Within mBEEF, substitutional indium on the silver site in CaPt$_4$Ag (space group F-43m, cubic) (1/8 substitution) (remark: doubtful: it includes the strain energy of another functional's geometry) is found to have a substitution energy of -0.8 eV.

Substitutional erbium on the tin site in chalcopyrite-type zinc tin diphosphide (1/8 substitution) was studied in DFT-r2SCAN (remark: doubtful: it includes the strain energy of another functional's geometry), where its substitution energy equals -1.0 eV.

Within DFT-HSE06, substitutional nickel on the gold site in Au$_2$Zn$_3$ (space group P-3m1, trigonal) (1/18 substitution) is found to have a substitution energy of 0.4 eV.

Substitutional antimony on the germanium site (site 3 of 3) in ordered Ge$_{0.625}$Si$_{0.375}$ (space group P-4m2, tetragonal) (1/20 substitution) was studied in DFT-PBEsol, where its substitution energy equals 0.8 eV.

Mo substituting for Ta in TaWGe (space group P31m) (1 in 9) was studied in DFT (LDA) (remark: doubtful: it includes the strain energy of another functional's geometry), where its substitution energy equals 0.8 eV.

Substitutional lead on the antimony site (next to 1 Co, 1 Rh and 2 Sb) in RhCo$_3$Sb$_{12}$ (space group R-3, rhombohedral) (1/24 substitution) was studied in GAM (remark: doubtful), where its substitution energy equals 0.9 eV.

Substitutional gold on the magnesium site in Ca$_3$MgO$_4$ (space group Pmmm, orthorhombic) (1/4 substitution) was studied in DFT-HSE06 (remark: doubtful: it includes the strain energy of another functional's geometry), where its substitution energy equals 5.6 eV.

Within SevenNet-l3i5 (machine-learned potential), Bi substituting for As (site 2 of 3) in Ga4Al2PAs5 (space group R3) (1 in 20) is found to have a substitution energy of 1.3 eV.

As substituting for S (site 6 of 6) in TaSn4S6Se4 (space group P3m1) (1 in 18) was studied in PET-MAD-S 1.6 (machine-learned potential) (remark: doubtful: it includes the strain energy of another functional's geometry), where its substitution energy equals 2.1 eV.

Substitutional tantalum on the gallium site in NaCl-type gallium(III) nitride (1/27 substitution) was studied in DFT-HSE06 (remark: doubtful: it includes the strain energy of another functional's geometry), where its substitution energy equals 0.3 eV.

Within PET-OMAD-S (machine-learned potential), substitutional gallium on the germanium site in Hf$_2$Ge (space group I4/mcm, tetragonal) (1/8 substitution) is found to have a substitution energy of 0.7 eV.

Within MACE-MPA-0 (machine-learned potential), substitutional iron on the tantalum site (site 2 of 2) in tantalum triselenide (space group P2$_1$/m, monoclinic) (1/8 substitution) (remark: doubtful: it includes the strain energy of another functional's geometry) is found to have a substitution energy of 2.6 eV.